First-principles data

formula	space group	case	method	atomic volume [Å^3/atom]
Cs2CuSbF6	P4/mmm	at 5 GPa	PBE+D3(BJ)	17.3
EuCo9Sn2	I41/amd	-	PBE+U	14.4
Lu$_2$TaNbO$_8$	C222, orthorhombic	at a pressure of 3 GPa	GGA-PBE	13.9
Sn3GeSi2N8	Pm	-0.8% biaxial strain in the (010) plane	PBE+D3(BJ)	13.8